DFT results

We ran PBE0-D3(BJ)//ωB97X-D3(BJ) on the gas-phase dissociation IrO2F → IrOF + O (remark: not checked against measurements) and found that its BDE at 0 K is 4.28 eV.